Crystal  Symmetry  System  Method  Remark  Result
MgCd2ZnTe4  Pmm2  -  DFT-r2SCAN  -  reciprocal of the direction-averaged inverse hole effective mass 0.283 mₑ
cesium dichlorobromide  P6₃/mmc, no. 194  +3% equibiaxial strain in (0001)  DFT-PBEsol  doubtful  reciprocal of the direction-averaged inverse hole effective mass 2.117 mₑ
Mg₄KPAs₂  P4/mmm, no. 123  -  GLLB-SC  -  reciprocal of the direction-averaged inverse hole effective mass 0.716 mₑ
cesium gold hafnium selenide Cs₂Au₂HfSe₄  C222, no. 21  in the Cs₂Ag₂HfSe₄ lattice  DFT-PBEsol  -  reciprocal of the direction-averaged inverse hole effective mass 0.656 mₑ; G_Hill 14.63 GPa; Young's modulus (Voigt–Reuss–Hill average) 36.65 GPa; Poisson's ratio from the Hill-averaged bulk and shear moduli 0.253; polycrystalline longitudinal sound velocity 2.514 km s⁻¹
SnCd₂SiP₄  I4̄, no. 82  -  DFT-PBEsol  -  reciprocal of the direction-averaged inverse hole effective mass 0.295 mₑ
zirconium hafnium tin selenide ZrHfSnSe₆  P3m1, no. 156  -  r2SCAN+rVV10  -  reciprocal of the direction-averaged inverse hole effective mass 0.301 mₑ
SiS2  P6322  -  DFT-r2SCAN  -  reciprocal of the direction-averaged inverse hole effective mass 0.829 mₑ
Bi2S3O10  C2/c  on the lattice of Bi2Se3O10  DFT-PBEsol  doubtful  reciprocal of the direction-averaged inverse hole effective mass 4.466 mₑ
copper mercury titanium sulfide Cu₂HgTiS₄  I4̄2m, no. 121  uniaxially strained by +1.5% along [100]  DFT-PBEsol  doubtful: two programs disagree under PBEsol  reciprocal of the direction-averaged inverse hole effective mass 0.567 mₑ
barium lanthanum tantalum oxide Ba₂LaTaO₆  R3̄, no. 148  -1.5% (112̄0) biaxial strain, out-of-plane dimension fixed  DFT-PBEsol  doubtful: the cells may differ in a second way, such as a distortion that only some of them made, so their differences needn't come from the stated change  reciprocal of the direction-averaged inverse hole effective mass 1.377 mₑ; strain energy Es 6.652 meV/atom; average in-plane normal stress (+ tensile, − compressive) -4.302 GPa
KAu2As  Cmcm  -  HLE16  doubtful  reciprocal of the direction-averaged inverse hole effective mass 1.022 mₑ
Mg₄HgSe₂Te₃  R3m, no. 160  -  DFT-PBEsol  -  reciprocal of the direction-averaged inverse hole effective mass 0.229 mₑ
HgCd₅SSe₅  P3m1, no. 156  -  AM05  -  reciprocal of the direction-averaged inverse hole effective mass 0.160 mₑ
Ge2TeS3  C2  +1% uniaxial strain along [010]  TASK  doubtful  reciprocal of the direction-averaged inverse hole effective mass 1.538 mₑ
COTe  R3m, no. 160  uniaxially strained by +1% along [112̄0]  HSE06+D3  doubtful  reciprocal of the direction-averaged inverse hole effective mass 1.768 mₑ
C₃H₃BrO₂  Cmc2₁, no. 36  at 2 GPa  PBEsol+D4  doubtful  reciprocal of the direction-averaged inverse hole effective mass 3.139 mₑ
K₂CsAsO₄  I4̄2m, no. 121  uniaxially strained by +0.5% along [110]  DFT-r2SCAN  doubtful  reciprocal of the direction-averaged inverse hole effective mass 3.660 mₑ
H₂Ca₂O₃  P3̄m1, no. 164  uniaxially strained by -0.8% along [112̄0]  DFT-HSE06  doubtful  reciprocal of the direction-averaged inverse hole effective mass 1.600 mₑ
SnPSe  Pnna  -2% biaxial strain in the (001) plane  rev-vdW-DF2  doubtful  reciprocal of the direction-averaged inverse hole effective mass 0.509 mₑ
HfO2  Pbcn  -1.5% uniaxial strain along [001]  GLLB-SC  doubtful  reciprocal of the direction-averaged inverse hole effective mass 2.829 mₑ
HfSSe  P6₃mc, no. 186  -  SCAN+rVV10  -  reciprocal of the direction-averaged inverse hole effective mass 0.323 mₑ
MgCdSeTe  Pmn2₁, no. 31  in the HgMgSeTe lattice  DFT-r2SCAN  -  reciprocal of the direction-averaged inverse hole effective mass 0.514 mₑ; G_Hill 15.68 GPa; Young's modulus (Voigt–Reuss–Hill average) 41.93 GPa; Poisson's ratio from the Hill-averaged bulk and shear moduli 0.337; polycrystalline longitudinal sound velocity 3.711 km s⁻¹
COSe  R3m, no. 160  in the COS lattice  r2SCAN+D3(BJ)  -  reciprocal of the direction-averaged inverse hole effective mass 2.021 mₑ; G_Hill 6.85 GPa; Young's modulus (Voigt–Reuss–Hill average) 17.52 GPa; elastic stiffness constant C11 19.05 GPa; elastic stiffness constant C12 8.17 GPa
C₇H₄NiO₂S₇  C2/c, no. 15  at 4 GPa  rVV10  -  reciprocal of the direction-averaged inverse hole effective mass 3.055 mₑ
cesium thallium chloride Cs₂TlCl₅  I4mm, no. 107  uniaxially strained by -0.75% along [110]  LAK  -  reciprocal of the direction-averaged inverse hole effective mass 2.103 mₑ; strain energy Es 0.108 meV/atom; tension-positive uniaxial stress -0.086 GPa
cadmium metagermanate  R3̄c, no. 167  at 5 GPa  DFT (LDA)  -  reciprocal of the direction-averaged inverse hole effective mass 1.886 mₑ
C₅H₄N₂O₃Se₂  P1̄, no. 2  -  r2SCAN+D3(BJ)  -  reciprocal of the direction-averaged inverse hole effective mass 2.232 mₑ
Al₃Ga₅TeSe₇  P3m1, no. 156  -2.25% equibiaxial strain in (0001)  SCAN  -  reciprocal of the direction-averaged inverse hole effective mass 0.256 mₑ
C₄H₉NS₃  P2₁2₁2₁, no. 19  -  r2SCAN+D4  -  reciprocal of the direction-averaged inverse hole effective mass 1.754 mₑ
SrSiCl₆  Fm3̄m, no. 225  in the BaSiCl₆ lattice  TASK  doubtful  reciprocal of the direction-averaged inverse hole effective mass 3.149 mₑ
C4Cl4S3  P-1  at 3 GPa  rVV10  -  reciprocal of the direction-averaged inverse hole effective mass 3.248 mₑ
cesium silver bromide CsAgBr₂  P4/nmm, no. 129  -  DFT-PBEsol  -  reciprocal of the direction-averaged inverse hole effective mass 0.979 mₑ; G_Hill 3.97 GPa; Young's modulus (Voigt–Reuss–Hill average) 11.10 GPa; elastic stiffness constant C11 23.56 GPa; elastic stiffness constant C12 22.97 GPa